Q: What does SevenNet-0 (machine-learned potential) give for BaMgGaSn2 (I-4m2)?
A: The formation energy from the elements is -0.5 eV atom⁻¹.

Task: estimate the SevenNet-0 (machine-learned potential) result for MoPt2-type WPt2.
Answer: cell volume per atom 16 Å^3/atom

Q: What does MGGAC give for Cs2KRbAu2P2 (Pm) (under 8 GPa pressure)?
A: The computed direct band gap is 1.084 eV.

Q: What does PET-OMat-S (machine-learned potential) give for Ca2MgPAs (Cmc2_1)?
A: The Voigt–Reuss–Hill shear modulus is 29.33 GPa, the Young's modulus (Voigt–Reuss–Hill average) is 72.62 GPa, the Poisson's ratio (Hill) is 0.238, the longitudinal wave speed cL in a polycrystal is 5.502 km/s, the transverse acoustic velocity vT in polycrystalline form is 3.227 km/s and the Debye temperature derived from elastic moduli is 365.2 K.